Simulation summary

Calculations on substitutional Te on the As site (site 5 of 6) in In₇As₆Sb in No. 1 (1/12 substitution) with PET-OMat-S (machine-learned potential) yield a ΔE_sub of -0.21 eV.
Calculations on K₂CdGeO₄ in No. 82 with DFT (PBEsol) yield a mean atomic volume of 16.5 Å³/atom.
With r2SCAN+D3(BJ), we obtain for neutral Pt on the S site (site 2 of 4) in ZrSnPt₂S₈ in No. 164 (supercell size: 36 atoms, reference: pure elements) a formation energy of 1.45 eV.
With HSE06 hybrid DFT, we obtain for a Pt₃Cu₄(100) slab in No. 139 (film 6.8 angstroms in thickness) (remark: doubtful: it includes the strain energy of another functional's geometry) a surface energy of 1.68 J/m2.